[HSE06@PBE] orthorhombic Zr2LaNaO6 [#25]: calculated VBM–CBM gap = 5.44 eV
[GW (G0W0@PBE)] monoclinic Ge4SSe2Te [#6]: calculated VBM–CBM gap = 0.85 eV
[HSE06@PBE] tetragonal SnZnO2 [#99]: calculated VBM–CBM gap = 2.23 eV
[rSCAN] hexagonal RbO [#194]: calculated VBM–CBM gap = 2.57 eV
[HSE06@PBE] monoclinic HfSi3O8 [#3], +0.75% biaxial strain in the (001) plane: calculated VBM–CBM gap = 6.62 eV
[rSCAN] tetragonal Al4CuRh [#97], +2% uniaxial strain along [110]: calculated VBM–CBM gap = 0.00 eV
[PBE0@PBE] orthorhombic AlB2N3 [#38]: calculated VBM–CBM gap = 5.19 eV
[DFT-LDA] orthorhombic GeSnO4 [#65], on the lattice of HfSnO4: calculated VBM–CBM gap = 0.00 eV
[PBEsol0] rhombohedral SnBi2NiO6 [#146]: calculated VBM–CBM gap = 4.46 eV
[DFT (PBE)] rhombohedral FeMn2Te3 [#167], at 8 GPa: calculated VBM–CBM gap = 0.00 eV
[DFT (r2SCAN)] tetragonal SiGeO4 [#109], -2% uniaxial strain along [001]: calculated VBM–CBM gap = 4.26 eV
[MS2] CoNbO4 [Cmmm], at 5 GPa: calculated VBM–CBM gap = 0.00 eV